ruthenium metal (space group P6$_3$/mmc, #194), unsupported 1.17-nm-thick nanosheet with (10-10) faces, made, 10 atomic planes, Ru termination top and bottom with bulk-truncated d$_{12}$ = 0.78 Å, ordered H adsorption on the top side, coverage 8.7 atoms/nm²; DFT (r2SCAN) (remark: magnetic here, unlike the bulk, perhaps spuriously); relaxed interlayer spacing (layers 1 and 2 from the top): 0.740 Å; relaxed interlayer spacing (layers 2 and 3 from the top): 1.551 Å; relaxed interlayer spacing (layers 3 and 4 from the top): 0.752 Å